Calculated properties

Q: What does r2SCAN give for iron aluminum silicide (Fe3Al2Si4) (Cmcm, no. 63)?
A: The ρph(300 K) along the most conductive axis is 6.54 μΩ cm.